Simulation summary

Y5Sc3As7P [R3m] by PET-OMAD-S (machine-learned potential) => B0 82 GPa
NiAgCu2In8 [C222], substitutional Cd impurity at the Cu site (next to 8 In and 2 Ni), substitution level 1/6 by HSE06 (remark: doubtful: it includes the strain energy of another functional's geometry) => substitution energy E_sub 0.52 eV
Ba2LaPd4Sn3 [C222], substitutional Ca impurity at the Ba site, substitution level 1/6 by HSE06 => DOS near EF (about ±0.4 eV) 0.455 states/eV per atom
Nb3WMo2, thin (010)-oriented layer, ~8 Å slab cut parallel to {100} of the tetragonal parent structure, with Re occupying the outermost Mo sites by HSE06 => electron work function 3.79 eV
Y5Ag [P4/mmm], substitutional Zr impurity at the Y site (site 1 of 3), substitution level 1/20 by PBEsol => substitution energy E_sub 0.31 eV
SrAgO2 [P4/mmm], substitutional Au impurity at the Ag site, substitution level 1/8 by HSE06 (remark: doubtful: the cells may differ in a second way, such as a distortion that only some of them made, so their differences needn't come from the stated change) => substitution energy E_sub -0.67 eV
BaHfAs2 [P63/mmc], neutral Hf vacancy, 32-atom cell by r2SCAN => DOS near EF (about ±0.4 eV) 0.316 states/eV per atom
ordered Mg0.2Zn0.8Zr [P4/mmm] by PET-OMAD-S (machine-learned potential) => ΔHf -0.22 eV atom⁻¹
wurtzite-stannite Ag2HgSnS4, substitutional In impurity at the Sn site, substitution level 1/4 by HSE06 => calculated largest spacing between adjacent energy levels near the Fermi level 0.992 eV, calculated highest occupied to lowest unoccupied eigenvalue gap 0.000 eV [expt.: undoped Ag2HgSnS4 (wurtzite-stannite, Pmn21): band gap = 1.32 eV]
Sr2NiAuAl4 [Pm] by MACE-MPA-0 (machine-learned potential) => atomic volume 22.0 Å³ per atom
Ta3NbAs4Se4 [C2] by PBEsol => atomic volume 18.4 Å³ per atom
Li2TlI2Cl [I-42m] by LDA => atomic volume 27.9 Å³ per atom
AgCuSnTe3 [P21/m] by PET-OMat-S (machine-learned potential) => B0 38 GPa
HfTiW2As4 [Cm] by MGGAC => DOS near EF (about ±0.4 eV) 0.376 states/eV per atom
CaLaAgSe3 [Cmcm] by r2SCAN => calculated largest spacing between adjacent energy levels near the Fermi level 1.851 eV, calculated highest occupied to lowest unoccupied eigenvalue gap 1.851 eV
YbIr, thin (110)-oriented layer, t ≈ 12 Å, outermost Ir atoms replaced with Co by PBEsol (remark: doubtful; 4f moments left out) => net magnetic moment μ 0.33 μ_B/atom
beta-magnesium molybdate by PBEsol => a-axis lattice constant 10.28 angstrom, b 9.274 angstrom, length of lattice vector c 7.046 angstrom, cell angle beta (conventional cell) 107.2 °
Fe4RhPt [F-43m], neutral antisite Rh on the Pt sublattice, 24 atoms per supercell by LDA (VWN) => DOS near EF (about ±0.4 eV) 1.274 states/eV per atom, spin polarisation near the Fermi level 27.66 %, net magnetic moment of the simulation cell (spin only) 40.66 μB, maximum atom-resolved spin moment 2.244 μB
zircon-type gadolinium chromate(V), (110) slab, 5.1-Å-thick slab by HSE12s => net magnetic moment μ 1.33 μ_B/atom
ZrCu9In2 [R-3m], neutral antisite In on the Cu sublattice (site 3 of 3), 36 atoms per supercell by HSE06 => DOS near EF (about ±0.4 eV) 0.316 states/eV per atom
Rh2Cu5 [C2/c], (110) slab, 8.3-Å-thick slab by r²SCAN+D3(BJ) => DOS near EF (about ±0.2 eV) 1.006 states/eV per atom
SrCu3, thin (11-20)-oriented layer, slab thickness of about 10 Å by PBEsol => a-axis lattice constant 7.193 angstrom, b 10.29 angstrom, average distance from each atom to its closest neighbor 2.535 angstrom, distance between the outermost atomic planes 8.590 angstrom
BaMgGa3, thin (100)-oriented layer, t ≈ 14 Å, outermost Ga atoms replaced with In by r2SCAN => electron work function 3.65 eV
Ga6Te3SeS2 [Cm] by HLE16 => calculated lowest direct band-gap energy E_dir 1.751 eV